* cubic Y2O3 (Ia-3), interstitial H next to interstitial H, charge +1, spin 1/2, about C1 symmetry, nucleus: O with 4 Y at 2.26 to 2.33 Å and 1 H at 2.40 Å, 2.4 Å from the atom with the most spin: hybrid DFT (HSE06) (remark: this charge is never the stable one) smallest-magnitude principal value of the ¹⁷O hyperfine tensor -6.11 MHz, intermediate-magnitude principal value of the ¹⁷O hyperfine tensor -6.25 MHz, largest-magnitude principal value of the ¹⁷O hyperfine tensor -41.8 MHz, core-polarization contribution to the ¹⁷O isotropic hyperfine coupling constant 9.97 MHz
* osmium (P63/mmc, #194), vacancy-assisted Bi migration, Os-site substitutional–vacancy pair, vacancy also on the Os site: DFT (r2SCAN) (remark: this method missed its lab check on differences between solutes) diffusion activation energy at the equilibrium vacancy concentration 5.53 eV, Q at fixed vacancy concentration 2.25 eV
* polar orthorhombic (Pca21) Hf0.5Zr0.5O2 with Sc on 12.5% of the cation sites and Mo on 6.25% of the cation sites, stress-free, one quasi-random Hf13Zr13Sc4Mo2O64 cell, uniform polarization reversal with the polar and spacer layers swapping roles: DFT (PBEsol) (remark: not checked against measurements; another path to the same state is lower) polarization switching barrier 62.1 meV per formula unit
* amorphous indium gallium oxide with an atomic In:Ga ratio of 1:2, In atom (bonded to 5 O; 3.93 Å from the defect) at interstitial H (charge -1; as H on metal; nearest metals Ga at 1.6 Å, In at 1.9 Å, Ga at 2.9 Å, Ga at 3.3 Å and In at 3.6 Å): HSE06 on r²SCAN geometries (remark: such values missed their lab check, which had only other elements; a learned potential made the glass; usually not the lowest form at this charge) indium-115 quadrupolar coupling C_Q -239 MHz
* thermal ALD of Cu on Cu(111) from Cu(hfac)2, then Al(CH3)3, doses: 10 Pa for 2 s then 100 Pa for 10 s, with 5 s purges, hfac: hexafluoroacetylacetonate: a mean-field microkinetic model on r²SCAN+rVV10//rev-vdW-DF2 (worse than guessing on published processes) (remark: this model missed its lab check; the precursor already loosens a ligand as it lands; the model has no sink for the precursor's carbon, so any that stays limits growth; no growth of Cu, with solid C favoured; that may be false, as this functional puts deposition too far uphill) net GPC (Cu, 100 °C) 0.072 atoms/nm²
* amorphous In-Ga-Zn oxide (In:Ga:Zn = 3:2:1), O atom (bonded to 3 In and 1 Ga; 3.53 Å from the defect) at interstitial H (charge +1; as a hydroxyl; nearest metals Ga at 2.4 Å, Zn at 2.7 Å, In at 2.7 Å, Ga at 2.8 Å and In at 3.2 Å): LAK on r²SCAN geometries (remark: such values missed their lab check; a learned potential made the glass) ¹⁷O quadrupole coupling constant (C_Q) 3.44 MHz
* SiCl3F–NiSi(010) adsorption system (nickel/silicon surface termination, Miller indices in the b < a < c setting): rev-vdW-DF2 (remark: this method missed its lab check on binding energies) harmonic-oscillator adsorption free energy at 10 Pa, 200 °C 0.83 eV, harmonic-oscillator adsorption free energy at 10 Pa, 300 °C 1.07 eV, harmonic-oscillator adsorption free energy at 10 Pa, 400 °C 1.30 eV
* Ni2Al3 (P-3m1, #164), vacancy-assisted In migration, starting from an In_Ni–V_Ni pair, whose minimum-energy arrangement puts In on the Al sublattice: DFT (r2SCAN) (remark: not checked against measurements; an upper bound; activation energies built on it missed their lab check) Em in the (001) plane 2.62 eV, Em (3D), upper bound 3.03 eV, highest saddle-point energy for solute jumps, relative to the most stable solute–vacancy pair 1.86 eV
* Al(C2H5)3 adsorbed on the CH3-precovered Al-terminated Al3Ta(110) surface (7.2 CH3/nm²), 1.4 nm² surface supercell: optB88-vdW//rev-vdW-DF2 (remark: the same calculation in rev-vdW-DF2 missed its lab check on clean surfaces; it may split as it lands; an adsorbed state may be short-lived; the layer has a lower arrangement that the search missed; it binds differently on the clean surface) adsorption energy penalty vs. the clean surface (positive = weaker binding) 0.55 eV
* IGZO (P2/m, #10), point defect Co_Ga, Ga and Zn ordered in rows, charge -1, spin 3/2, about Cs symmetry, nucleus: Ga with 5 O at 1.85 to 2.20 Å, 3.31 Å from the atom with the most spin, mean of 2 alike: hybrid DFT (HSE06) (remark: the sign means little, as η is near 1) nuclear quadrupole coupling constant (NQCC) of gallium-69 -16.1 MHz, quadrupole asymmetry parameter 0.99
* an NbOI2-type monolayer of NbOFCl (Cl and F on alternate bridges, with the metals paired across Cl), relaxed from a polar start: r²SCAN+rVV10 (remark: not checked against measurements; another form is lower than the polar one) valence band maximum relative to the vacuum above (at X) -5.951 eV, Y-valley conduction band edge Ec relative to the vacuum level on the upper side -5.033 eV
* reactant complex of the gas-phase insertion Pt(MeCp)(CH3)3 + SiHCl → Pt(SiHClCH3)(MeCp)(CH3)2, S = 0: ωB97X-D3(BJ) d(Pt–C) for the bond broken by the reaction 2.07 Å, Pt-C MBO (bond broken on reaction) 0.93, r(Pt–Si) for the bond made in the reaction 2.95 Å, Mayer bond order of the Pt–Si bond formed in the reaction 0.21, r(Si–C) for the bond made in the reaction 2.88 Å, Mayer bond order of the Si–C bond formed in the reaction 0.08
* hydroxylated monoclinic ZrO2(-111), with 4.5 bridging OH per nm², surface Zr atom (bonded to 6 O, and to Br of the adsorbate; 1.5 Å below the adsorbate-free surface's top heavy atom; one of 2 alike) beside intact adsorbed HfBr4, coverage 0.75 per nm²: PBEsol ΔSCF on r²SCAN+rVV10 geometries (remark: its lab check passed, but had no case like this; a bond of the surface opens; less sure for a transition metal in a compound) Zr 3d5/2 CLS relative to the substrate component 0.10 eV
* amorphous In-Ga oxide (In:Ga = 2:1), O atom (bonded to 2 In and 2 Ga at 1.97 to 2.19 Å), defect-free, quenched sample 5: r²SCAN with semicore states (remark: such values missed their lab check; a learned potential made the glass) ¹⁷O quadrupole coupling constant (C_Q) 3.01 MHz
* reaction MoO2Cl2(g) + 4 CH3OH(g) → Mo(s) + 4 CO(g) + 5 H2(g) + 2 HCl(g) + 2 H2O(g): optB88-vdW//rev-vdW-DF2 (remark: this method missed its lab check, putting depositions too far uphill) reaction energy without zero-point or thermal corrections 6.77 eV, reaction free energy ΔG(T = 200 °C, pi = 1 bar for each gas) 0.49 eV, reaction free energy ΔG(T = 300 °C, pi = 1 bar for each gas) -0.52 eV, reaction free energy ΔG(T = 400 °C, pi = 1 bar for each gas) -1.55 eV
* an O vacancy near the interface of SiO2 on the polar faces of Al0.25Ga0.75N, 5.9 Å into the amorphous SiO2 from interface 1, the metal face, (0001), of Al0.25Ga0.75N against SiO2, total charge 0, reaction: among the atoms of Si-Si + a free H atom, a step that forms Si-H: RPBE (remark: one path at one site in one model; a more direct path may be much lower; a doubtful saddle; no saddle lies above both ends; not checked against measurements) ETS relative to the isolated neutral site and a free H atom 0.29 eV